1. AlH(CH3)* dissociation to Al(CH3)* + H* on the (110) face of the γ phase of TiAl, Al-terminated: RPBE//rev-vdW-DF2 (remark: no saddle, as the path falls straight to the products) E_max(proposed path) − E(adsorbed reactant) 0.13 eV